Computed values

triclinic Y7ZrW4N16 (001) surface (P-1, no. 2) by DFT (r2SCAN) => surface energy 1.49 J/m2
rhombohedral Sc2PtB3C3Bi (0001) surface (R3, no. 146) by DFT (r2SCAN) => surface energy 1.46 J/m2
Pt4SeS3 (I-42m), (112) surface by DFT (r2SCAN) => surface energy 0.88 J/m2
AgSi2P3 (Cmc21), (110) surface by r²SCAN+rVV10 => surface energy 0.73 J/m2
hexagonal InSnBi (10-10) surface (P6_3/mmc, no. 194) by r²SCAN+rVV10 => surface energy 0.54 J/m2
monoclinic NaCaTi2W2FeCo3As6 (001) surface (Pm, no. 6), no spin by DFT (r2SCAN) => surface energy 0.94 J/m2
Ti2SiC (P63/mmc), (11-20) surface by DFT (r2SCAN) => surface energy 2.50 J/m2
rhombohedral Sr4Ga8Ge15 (21-31) surface (R3, no. 146) by r²SCAN+rVV10 (remark: perhaps lowered by a distortion) => surface energy 0.99 J/m2
tetragonal HoNiZnSi2 (103) surface (I-4m2, no. 119), no spin by DFT (r2SCAN) => surface energy 1.41 J/m2
tetragonal CsAu2Cd2 (110) surface (I4/mmm, no. 139) by r²SCAN+rVV10 => surface energy 0.56 J/m2
orthorhombic Be2Ge3O8 (001) surface (Pmn2_1, no. 31) by DFT (r2SCAN) => surface energy 1.16 J/m2
trigonal Sn2SbTe3 (01-12) surface (P-3m1, no. 164) by DFT (r2SCAN) => surface energy 0.15 J/m2
trigonal CsTiWO4(AsO4) (P3, no. 143), (0001) slab by DFT (r2SCAN) (remark: may be polar) => surface energy 0.69 J/m2
tetragonal Zr6ReOs2 (001) surface (I4/mmm, no. 139) by DFT (r2SCAN) => surface energy 1.37 J/m2
monoclinic BaBiO3 (10-3) surface (C2/m, no. 12) by DFT (r2SCAN) => surface energy 0.62 J/m2
trigonal WMoSe2S2 (0001) surface (P-3m1, no. 164) by r²SCAN+rVV10 => surface energy 0.19 J/m2
cubic ordered MgSe0.75S0.25 (210) surface (P-43m, no. 215) by DFT (r2SCAN) => surface energy 0.89 J/m2
hexagonal V4SiC3 (20-21) surface (P6_3/mmc, no. 194) by DFT (r2SCAN) => surface energy 2.14 J/m2
rhombohedral Pt6SbAsTe2 (0001) surface (R3m, no. 160) by DFT (r2SCAN) => surface energy 0.11 J/m2
Cu3AlS4 (I-42m), (111) surface by DFT (r2SCAN) => surface energy 0.66 J/m2
cubic SrVO3 (Pm-3m), (210) surface by DFT (r2SCAN) => surface energy 1.21 J/m2
Al3SiP2ON7 (Pm), (10-1) surface by DFT (r2SCAN) (remark: may be polar) => surface energy 1.93 J/m2
rhombohedral PbSbPS (10-14) surface (R3m, no. 160) by DFT (r2SCAN) => surface energy 0.28 J/m2
monoclinic HfW2O8 (001) surface (C2/c, no. 15) by DFT (r2SCAN) => surface energy 0.28 J/m2
MgSi10C10 (R3m), (11-20) surface by DFT (PBEsol) => surface energy 3.02 J/m2
BaTiWO6 (Pmc21), (110) surface by r²SCAN+rVV10 => surface energy 0.83 J/m2
β-Si3N4 (P63/m), (11-20) surface, another cut by DFT (r2SCAN) => surface energy 3.45 J/m2; vs experimental value: Si3N4 (phase not stated): mean surface energy = 1.8 J/m² (powder, clean, not oxidised)
orthorhombic Sn2Se3 (001) surface (Pnma, no. 62) by r²SCAN+rVV10 => surface energy 0.21 J/m2
Be2W3O8 (P63mc), (0001) surface by DFT (r2SCAN) => surface energy 0.77 J/m2
rhombohedral KBO2 (0001) surface (R-3c, no. 167) by DFT (r2SCAN) => surface energy 0.33 J/m2
tetragonal Ga2Ge2Se (110) surface (I4_1/amd, no. 141) by DFT (r2SCAN) => surface energy 0.77 J/m2
orthorhombic GeSi2O6 (001) surface (P2_12_12_1, no. 19) by DFT (r2SCAN) => surface energy 1.60 J/m2